First-principles data

compound & symmetry & case & method & remark & result \\
\hline
diamond cubic Si & - & boron at a substitutional site adjacent to interstitial silicon, M$_{tot}$ = 0 μ_B at q = +1, M$_{tot}$ = 1 μ_B at q = 0 & HISS & one charge is never the lowest (negative U); this method missed its lab check & transition level above valence band (+1/0) 1.10 eV; transition level below conduction band (+1/0) 0.32 eV \\
m-HfO$_{2}$ & - & substitutional sulfur on the oxygen site adjacent to an oxygen vacancy, O sites with 3 Hf ligands, mean bond length 2.08 Å, and 3 Hf ligands, mean bond length 2.08 Å, net spin moment 0 μB when the charge is 0 and 1 μB when it is -1, metastable geometry at charge 0 & DD-r²SCAN & one charge is never the lowest (negative U) & transition level above valence band (0/-1) 5.83 eV; transition level below conduction band (0/-1) 0.75 eV \\
α-quartz O$_{2}$Si & - & substitutional carbon on the silicon site adjacent to substitutional sulfur on the oxygen site, ground-state structure at each charge state q & DFT-HSE06 & its two charges lie on unlike sites or axes; not checked against measurements & transition level above valence band (+1/0) 2.07 eV; pressure coefficient of the transition level's height above the valence band (+1/0) -48 meV/GPa; pressure coefficient of the transition level's depth below the conduction band (+1/0) 153 meV/GPa \\
Br adatom on free-standing monolayer 2H-MoSe$_{2}$ & - & - & r²SCAN+rVV10 & such values missed their lab check & transition level above valence band (+1/0) -0.08 eV; transition level below conduction band (+1/0) 1.65 eV; transition level relative to the vacuum level (+1/0) -5.66 eV; transition level above valence band (0/-1) 0.83 eV; transition level below conduction band (0/-1) 0.74 eV; transition level relative to the vacuum level (0/-1) -4.75 eV \\
rhombohedral BaO$_{3}$Ti & - & substitutional manganese on the titanium site & DD-RSH-CAM & less sure for a partly filled d or f shell; this method missed its lab check & transition level above valence band (+2/0) 1.26 eV; transition level below conduction band (+2/0) 3.93 eV; transition level above valence band (0/-1) 1.57 eV; transition level below conduction band (0/-1) 3.62 eV; transition level above valence band (-1/-2) 2.18 eV; transition level below conduction band (-1/-2) 3.01 eV \\
cubic Dy$_{2}$O$_{3}$ & - & palladium in an interstitial position & DFT-HSE06 & a lower state may be missing; less sure for a partly filled d or f shell; the host's gap may be too narrow; this method missed its lab check & transition level above valence band (+1/0) 2.95 eV; transition level below conduction band (+1/0) 2.51 eV; transition level above valence band (0/-2) 4.73 eV; transition level below conduction band (0/-2) 0.73 eV \\
triclinic ordered GeSe$_{0.75}$S$_{0.25}$ & P$\bar{1}$, triclinic & substitutional bismuth on the sulfur site, alloy with an ordered atomic arrangement & DD-RSH-CAM & may be too deep; spin-orbit coupling matters here, and is left out; this method missed its lab check & transition level above valence band (0/-1) 0.48 eV; transition level below conduction band (0/-1) 0.93 eV \\
adatom of H on free-standing monolayer ZrNCl (β) & - & - & dielectric-dependent range-separated hybrid r²SCAN & depends on the cell's size; the same atoms are lower as another defect; such values missed their lab check & transition level above valence band (+1/0) 2.91 eV; transition level below conduction band (+1/0) 0.97 eV; transition level relative to the vacuum level (+1/0) -5.06 eV; transition level above valence band (0/-1) 3.57 eV; transition level below conduction band (0/-1) 0.31 eV; transition level relative to the vacuum level (0/-1) -4.40 eV \\
Aurivillius-phase Bi$_{2}$O$_{9}$SrTa$_{2}$ & Cmc2$_{1}$, orthorhombic & substitutional sodium on the bismuth site & DFT-HSE06 & the host's gap is unsure & transition level above valence band (+3/+1) 1.13 eV; transition level below conduction band (+3/+1) 2.62 eV \\
YAG (Al$_{5}$O$_{12}$Y$_{3}$) & Ia$\bar{3}$d, cubic & chromium in an interstitial position & r²SCAN with HSE06 band edges & a lower state may be missing; less sure for a partly filled d or f shell; a charge may not be stable; an unsure finite-size correction; the carriers may be the host's own; the host's gap may be too narrow & transition level above valence band (+5/+4) 0.22 eV; transition level below conduction band (+5/+4) 6.03 eV \\
cubic ordered Ga$_{0.875}$Al$_{0.125}$As & F$\bar{4}$3m, cubic & substitutional hydrogen on the arsenic site, ordered alloy, 16e, Ga×4 at 2.46 Å on average & r²SCAN with HSE06 band edges & spin-orbit coupling matters here, and is left out & transition level above valence band (+2/0) 0.55 eV; transition level below conduction band (+2/0) 0.93 eV; transition level above valence band (0/-2) 1.09 eV; transition level below conduction band (0/-2) 0.40 eV \\
triclinic ordered GeSe$_{0.25}$S$_{0.75}$ & P$\bar{1}$, triclinic & substitutional iodine on the sulfur site, ordered alloy, Wyckoff position 2i, coordinated by 3 Ge at an average distance of 2.43 Å & r²SCAN+rVV10 with HSE06 band edges + a hydrogenic model with r²SCAN's band mass & this method missed its lab check & transition level above valence band (+1/0) 1.59 eV; transition level below conduction band (+1/0) 0.03 eV \\
diamond-cubic Ge & Fd$\bar{3}$m, cubic & molybdenum at a substitutional site, ground-state structure at each charge state q & DD-r²SCAN & the spin is unsure; one charge would lose its carrier to a band & transition level above valence band (0/-1) 0.68 eV; pressure coefficient of the transition level's height above the valence band (0/-1) -5 meV/GPa; pressure coefficient of the transition level's depth below the conduction band (0/-1) 54 meV/GPa \\
luzonite Ga$_{0.75}$Al$_{0.25}$As & P$\bar{4}$3m, cubic & substitutional tin on the arsenic site, alloy with an ordered atomic arrangement & DFT-HSE06 & a charge may not be stable; not checked against measurements & transition level above valence band (+1/0) 0.08 eV; transition level below conduction band (+1/0) 1.59 eV \\
orthorhombic perovskite O$_{3}$PbZr & Pbam, orthorhombic & substitutional molybdenum on the zirconium site & G0W0 from r²SCAN + r²SCAN relaxation energies & less sure for a partly filled d or f shell; the host's gap is unsure; not converged with the cell's size; not checked against measurements & transition level above valence band (+2/+1) 2.29 eV \\
rutile O$_{2}$Sn & - & substitutional rhenium on the tin site, ground-state structure at each charge state q & DD-r²SCAN & not checked against measurements & transition level above valence band (+2/+1) 2.14 eV; pressure coefficient of the transition level's height above the valence band (+2/+1) 5 meV/GPa; pressure coefficient of the transition level's depth below the conduction band (+2/+1) 49 meV/GPa \\
cubic ordered Ga$_{0.25}$Al$_{0.75}$P & P$\bar{4}$3m, cubic & substitutional strontium on the aluminum site, alloy with an ordered atomic arrangement & DFT-HSE06 & not checked against measurements & transition level above valence band (+1/0) 0.19 eV; transition level below conduction band (+1/0) 2.11 eV; transition level above valence band (0/-1) 0.68 eV; transition level below conduction band (0/-1) 1.63 eV \\
orthorhombic ordered Mg$_{0.5}$Zn$_{0.5}$O & Pmc2$_{1}$, orthorhombic & substitutional germanium on the zinc site, alloy with an ordered atomic arrangement & DD-RSH-CAM & the host's gap may be too wide & transition level above valence band (+2/0) 4.97 eV; transition level below conduction band (+2/0) 0.76 eV \\
4H-CSi & - & substitutional oxygen on the carbon site adjacent to substitutional titanium on the silicon site, ground-state structure at each charge state q & DFT-r2SCAN & not checked against measurements & transition level above valence band (+2/+1) 1.35 eV; pressure coefficient of the transition level's height above the valence band (+2/+1) 6 meV/GPa; pressure coefficient of the transition level's depth below the conduction band (+2/+1) -4 meV/GPa \\
sphalerite-type CdTe & - & substitutional arsenic on the cadmium site & DFT-HSE06 & spin-orbit coupling matters here, and is left out; a lower state may be missing & transition level above valence band (+1/0) 1.25 eV; transition level below conduction band (+1/0) 0.32 eV \\
cubic GaSb & - & gallium on the antimony site, ground-state structure at each charge state q & DFT-HSE06 & the spin is unsure; not checked against measurements & transition level above valence band (0/-1) 0.04 eV \\
zincblende BP & F$\bar{4}$3m, cubic & substitutional erbium on the boron site & DD-RSH-CAM & not converged with the cell's size; 4f levels left out & transition level above valence band (+1/0) 0.30 eV; transition level below conduction band (+1/0) 1.65 eV \\
interstitial Ir atom in low-density a-SiO$_{2}$ & - & ground-state site in each structural model, averaged over models & HSE06 on r²SCAN geometries & not checked against measurements; the glass is a bond-switching model & transition level above valence band (+2/+1) 1.94 eV; transition level above valence band (+1/0) 2.86 eV; transition level above valence band (0/-1) 5.38 eV \\
monoclinic Al$_{7}$BN$_{8}$ & Cm, monoclinic & cobalt in an interstitial position, alloy with an ordered atomic arrangement & DFT-HSE06 & a lower state may be missing; less sure for a partly filled d or f shell; the host's gap may be too narrow; this method missed its lab check & transition level above valence band (+2/+1) 0.81 eV; transition level below conduction band (+2/+1) 4.23 eV; transition level above valence band (+1/0) 2.68 eV; transition level below conduction band (+1/0) 2.36 eV; transition level above valence band (0/-1) 4.43 eV; transition level below conduction band (0/-1) 0.62 eV \\